Computed values

Calculations on a pair of neutral Ar and Se atoms in vacuum (lowest electronic state found) with scalar-relativistic r2SCAN yield a HOMO eigenvalue at an interatomic distance of 0.2 Å of -4.44 eV, a HOMO eigenvalue at an interatomic distance of 0.25 Å of -4.80 eV, a HOMO eigenvalue at an interatomic distance of 0.3 Å of -5.60 eV, a HOMO eigenvalue at an interatomic distance of 0.35 Å of -5.51 eV, a HOMO eigenvalue at an interatomic distance of 0.4 Å of -4.43 eV and a HOMO eigenvalue at an interatomic distance of 0.45 Å of -3.24 eV.

With harmonic transition-state theory on rev-vdW-DF2, we obtain for the reaction H2* + O* → OH* + H* on Ru/Si-terminated CsCl-type RuSi(110) (remark: this method missed its lab check on barriers) a log10 of the forward reaction rate per site in s⁻¹ at unit coverages and 200 °C of 4.9, a log10 of the forward reaction rate per site in s⁻¹ at unit coverages and 300 °C of 6.3, a log10 of the forward reaction rate per site in s⁻¹ at unit coverages and 400 °C of 7.2 and a log₁₀(k_−1/s⁻¹), reverse step, per site with θ = 1 for each reacting adsorbate, T = 300 °C of 5.5.

With PBEsol, we obtain for the complex formed by a Ta substitutional on Mo and an O substitutional on S in molybdenite (MoS2) in P63/mmc, #194 (2H polytype, at the measured lattice, charge -1, Cs symmetry, local vibrational mode: the highest of 3) an ω_harm of 538 cm⁻¹.

With rev-vdW-DF2//r2SCAN+rVV10, we obtain for the etch step HBr(g) → Br (on 1 Ni) + H (on 1 O) (HBr splitting its H-Br bond, starting over Ni and O) on bare NiO(100) (1.38 nm² cell) (remark: not checked against measurements; no Hubbard U) a ΔE from the separated reactants to the product of -1.27 eV.

With ωB97M-V//ωB97X-D3(BJ), we obtain for an intermediate in the gas-phase ligand-exchange reaction Ta(CH3)3Cl2 + AlH3 → TaH(CH3)3Cl + AlH2Cl (singlet, with both the old and the new bonds) (remark: not checked against measurements) a relative enthalpy ΔH at 298 K (isolated reactants taken as zero) of -88.3 kJ/mol.

Calculations on a pair of neutral Cl and Pd atoms in vacuum (lowest electronic state found, the interaction energy over the bare nuclei's repulsion) with scalar-relativistic r2SCAN (remark: not checked against measurements) yield a screening function φ(0.6 Å) of 0.0434, a screening function φ(0.7 Å) of 0.0306, a screening function φ(0.8 Å) of 0.0208, a screening function φ(0.9 Å) of 0.0139, a screening function φ(1 Å) of 0.00935 and a screening function φ(1.1 Å) of 0.00638.

With ωB97M-V//r2SCAN+rVV10, we obtain for the etch step (*O)2(*S)SiF + HCl(g) → (*O)(*S)SiClF + *OH (HCl breaking the Si-O back bond; S in place of one of the site's O neighbours) on hydroxylated α-cristobalite SiO2(101) surface with a single-silanol density of 4.9 OH/nm² (1.63 nm² cell) (remark: r2SCAN+rVV10 missed its lab check on barriers) an activation energy from the adsorbed state of 1.46 eV, a ΔETS (relative to the separated reactants) of 1.19 eV and a reverse reaction barrier of 0.40 eV.

With r2SCAN+rVV10 with HSE06 band edges, we obtain for a Hf substitutional on As in α-As2Te3 in C2/m, #12 (on the 4i site with 6 Te neighbours at a mean 2.87 Å) (remark: this method missed its lab check) a most positive thermodynamically stable charge state of 1 e and a lowest stable charge state of 0.00 e.

Calculations on substitutional Cu in diamond cubic Si in Fd-3m, #227 (net spin 0 μB at charge -1 and 1 μB at charge -2) with HSE06 + one-dimensional multiphonon theory (remark: the spin is unsure; such values missed their lab check badly, and real capture can be far faster) yield a direct multiphonon electron capture cross-section at 300 K, charge state -1 of 3.3e-17 cm², a direct multiphonon electron capture cross-section at 150 K, charge state -1 of 1.1e-17 cm², a direct multiphonon electron capture cross-section at 450 K, charge state -1 of 4.9e-17 cm², an electron trapping coefficient at 300 K via direct multiphonon emission, trap charge state -1 prior to capture of 6.8e-10 cm³/s and an Eσ for electron capture near 300 K, initial charge state q = -1 of 0.03 eV.

Calculations on the dissociation of adsorbed W(C2H5)Cl4 into adsorbed W(C2H4)Cl4 and H on W(110) with harmonic transition-state theory on RPBE//rev-vdW-DF2 yield a log10(k1/s⁻¹), forward step, T = 200 °C of 1.9, a log10(k1/s⁻¹), forward step, T = 300 °C of 3.7, a log10(k1/s⁻¹), forward step, T = 400 °C of 5.0 and a log₁₀(k_−1/s⁻¹), reverse step, per site with θ = 1 for each reacting adsorbate, T = 300 °C of -1.9.

With r2SCAN-D4/SMD//B3LYP-D4, we obtain for hydrolytic cleavage of the silicon–carbon bond in Si(CH2SiH3)2F-CH2SiH3 (a molecular model for SiC or SiCO) by liquid water (3 further explicit waters, in pure water, associative path) (remark: this method missed its lab check; the change with temperature is unreliable) a log₁₀(k_TST/s⁻¹) per bond (pure H₂O, 80 °C) of -13.6 and a log₁₀(k_TST/s⁻¹) per bond (pure H₂O, 160 °C) of -10.3.

Calculations on H_i in an a-HfO2 stack with TaN(001) electrodes on both sides (2.1 Å from the electrode's outer plane at interface 1, 8.0×10¹³ per cm²) with r2SCAN (remark: one site in one model; not checked against measurements) yield a defect formation energy at the electrode Fermi level, referenced to H2 molecules of -0.60 eV.